CaCuTeF (space group P4/nmm), +0.75% biaxial strain in the (001) plane
functional: SevenNet-0 (machine-learned potential)
V/N: 19.4 Å3/atom

NiCuAs (space group No. 216)
functional: PBEsol
DOS within ~0.2 eV of E_F: 0.554 states/eV per atom
average band velocity magnitude at E_F: 6.672 10⁵ m/s
Hill-averaged shear modulus G_H: 15.97 GPa
Young's modulus (Voigt–Reuss–Hill average): 46.23 GPa
C11: 162.1 GPa
C12: 138.5 GPa